Simulation summary

According to r²SCAN+U, at the ground state's structure, rhombohedral Na<sub>3</sub>GdI<sub>3</sub>Br<sub>3</sub> (space group R3, No. 146) has an estimated energy separation from the Ce³⁺ 5d state to the conduction band minimum of 0.71 eV.
According to DFT (r2SCAN), tetragonal Y<sub>4</sub>HfN<sub>5</sub> (space group I4, No. 79) has a bulk modulus K of 181 GPa.
According to r²SCAN+rVV10, monoclinic SbAsSe<sub>3</sub> (space group P2<sub>1</sub>/c, No. 14) has a magnetic moment of 0.00 μB per atom.
According to DFT (r2SCAN), the neutral point defect V<sub>O</sub> in monoclinic AlNbO<sub>4</sub> (O-rich) has an E<sub>form</sub> of 6.15 eV.
At the r²SCAN+rVV10 level, orthorhombic ScCo<sub>2</sub>Ga<sub>3</sub> (space group Cmcm, No. 63) (remark: the magnetic order is undecided) shows a magnetic moment of 0.00 μB per atom.
According to r²SCAN+D4, rhombohedral BiSb<sub>3</sub>Te<sub>3</sub> (space group R-3m, No. 166) has a calculated E<sub>gap</sub> of 0.00 eV.
At the DFT (r2SCAN) level, the rhombohedral Co<sub>3</sub>Ge<sub>2</sub> (02-21) surface (space group R-3m, No. 166) shows a surface energy γ of 1.49 J/m².
According to RPBE, the cubic Ti<sub>4</sub>C<sub>3</sub>N (100) surface (space group Pm-3m, No. 221) has a RPBE adsorption energy of H of -0.15 eV, a *OH adsorption energy ΔE from RPBE of 0.018 eV and a ΔE_H* − ΔE_OH* from RPBE of -0.17 eV.
According to DFT (r2SCAN), the (211) surface of Cu2InO4 (space group I41/a) has a surface energy γ of 1.23 J/m².
According to the study of a defect (r²SCAN, against HSE06's band edges, with one trapped carrier's self-interaction removed), the point defect Al<sub>Si</sub> in keatite (SiO<sub>2</sub>) (space group P4<sub>3</sub>2<sub>1</sub>2, No. 96) has a ΔH<sub>f</sub> of the defect at E<sub>F</sub> = E<sub>VBM</sub> + E<sub>g</sub>/2 in its most favorable growth limit of 0.48 eV.
According to r²SCAN+rVV10, tetragonal La<sub>4</sub>PbSb<sub>2</sub> (space group I-42d, No. 122) (remark: the magnetic order is undecided) has a magnetic moment of 0.19 μB per atom.
At the r²SCAN+rVV10 level, monoclinic Bi<sub>4</sub>O<sub>4</sub>Se<sub>3</sub> (space group Cm, No. 8) shows a volume per atom of 19.5 Å³ per atom.
At the derived from HSE06, and from the study of doping limits (r²SCAN, against HSE06's band edges) level, cubic PtAsP (space group P2<sub>1</sub>3, No. 198) shows an energy difference between the n-type and p-type doping limits of 3.10 eV.
At the DFT (r2SCAN) level, cubic Er<sub>2</sub>Sn<sub>2</sub>O<sub>7</sub> (space group Fd-3m, No. 227) shows a formation energy of -2.87 eV atom⁻¹.
At the DFT (r2SCAN) level, ThCr2Si2-type CeNi<sub>2</sub>As<sub>2</sub> shows a largest atom-resolved magnetic moment of 0.86 μ_B, a μ<sub>0M</sub> of 0.00 T, an abs((N_↑ − N_↓)/(N_↑ + N_↓)) at E<sub>F</sub> of 0.00 % and an energy by which FM order is favored over the best competing order of -4 meV per magnetic atom.
According to r²SCAN+rVV10, monoclinic K<sub>2</sub>(SeH)Br (space group P2<sub>1</sub>/m, No. 11) has a magnetic moment of 0.00 μB per atom.